Simulation summary

Task: estimate the r2SCAN+rVV10 result for GdAuSb (P63/mmc).
Answer: ρ_calc 10.74 g/cc, formation energy with respect to competing phases 6 meV/atom, cohesive energy Ec 4.61 eV atom⁻¹ and electronic DOS g(EF) 0.04 per eV per atom

Q: What does r2SCAN meta-GGA give for Sr2MgMn3Sb4 (C2, #5)?
A: The ρ_calc is 4.90 g/cc, the formation energy with respect to competing phases is 5 meV/atom and the cohesive energy Ec is 3.26 eV atom⁻¹.

Q: What does r2SCAN+rVV10 give for CuAsSe (Pnma, #62)?
A: The ρ_calc is 5.70 g/cc, the formation energy with respect to competing phases is -29 meV/atom and the cohesive energy Ec is 3.46 eV atom⁻¹.
When CuAsSe (Pbcn) is measured, the density is 5.5 g/cm³ (single crystal, measured density).

Q: What does r2SCAN meta-GGA give for monoclinic Cr3S4?
A: The ρ_calc is 3.90 g/cc, the cohesive energy Ec is 4.20 eV atom⁻¹ and the electronic DOS g(EF) is 0.17 per eV per atom.
When it is measured, the density is 4.12 g/cm³ (brezinaite, X-ray density).

Q: What does DFT (PBE) give for K6O(O2)2 (C2/m, #12)?
A: The ρ_calc is 2.29 g/cc, the formation energy with respect to competing phases is 7 meV/atom and the cohesive energy Ec is 2.93 eV atom⁻¹.

Q: What does r2SCAN+rVV10 give for Cs2BeCo2Te4 (P4_2/nnm, #134)?
A: The ρ_calc is 5.27 g/cc, the formation energy with respect to competing phases is 65 meV/atom and the cohesive energy Ec is 3.39 eV atom⁻¹.

Task: estimate the r2SCAN+rVV10 result for PbTeS3 (Pnma, #62).
Answer: ρ_calc 5.82 g/cc and cohesive energy Ec 3.22 eV atom⁻¹

Task: estimate the r2SCAN meta-GGA result for K2NiF4-type Sr2MnO4.
Answer: ρ_calc 5.47 g/cc and cohesive energy Ec 5.37 eV atom⁻¹

Task: estimate the r2SCAN+rVV10 result for CsPaS3 (P6_3/mmc, #194).
Answer: ρ_calc 4.66 g/cc and cohesive energy Ec 5.13 eV atom⁻¹

Task: estimate the r2SCAN meta-GGA result for ThFeP2 (Cccm, #66) (without spin polarization).
Answer: ρ_calc 8.15 g/cc, cohesive energy Ec 5.23 eV atom⁻¹ and electronic DOS g(EF) 0.651 per eV per atom

Q: What does r2SCAN meta-GGA give for LaNi2Be3 (P6/mmm, #191)?
A: The ρ_calc is 5.88 g/cc, the formation energy with respect to competing phases is 180 meV/atom, the cohesive energy Ec is 4.26 eV atom⁻¹ and the electronic DOS g(EF) is 0.71 per eV per atom.

Q: What does r2SCAN+rVV10 give for AgTaS3 (Cmcm, #63)?
A: The ρ_calc is 6.97 g/cc, the formation energy with respect to competing phases is -29 meV/atom and the cohesive energy Ec is 4.96 eV atom⁻¹.
Measurements on AgTaS3 (phase not stated) find a density of 6.82 g/cm³ (orthorhombic, layered).